DFT results

crystal & space group & system & method & remark & segregation energy per Ca atom from the bulk to the relaxed fracture surface (negative for an embrittler) [eV] & relaxed (W_sep − W_sep,pure)/W_sep,pure [%] \\
\hline
Rh & Fm-3m & cleavage through a sheet of Ca on Rh sites in the (111) plane, 4.0 Ca per nm² or 1 per 4 primitive cells of the plane, neutral cell, cut between atomic planes 2.19 Å apart & r²SCAN+rVV10 on r²SCAN geometries & the same calculation in r2SCAN missed its lab check; r2SCAN probably overstates the clean faces' magnetism & -1.97 & -23.7 \\